Formula & System & Method & q$_{Bader}$(ads) [e] & Δφ on adsorption [eV] & Harmonic ν$_{max}$ of the adsorbate [1/cm] \\
\hline
atomic F adsorbed on Si-terminated NbSi2(10-12) precovered with 5.2 Cl per nm² & 1.53 nm² cell & rev-vdW-DF2 & -0.86 & 0.18 & 603 \\
H$_2$O* on cod-precovered Ru(0001) (1.3 cod/nm²) & 1.59 nm² cell, cod: 1,5-cyclooctadiene & rev-vdW-DF2 & -0.02 & -0.11 & 3526 \\
H$_2$ adsorbed on Cl-precovered Rh(211) with 5.6 Cl atoms per nm² & 1.07 nm² cell & rev-vdW-DF2 & 0.05 & -0.04 & 2626 \\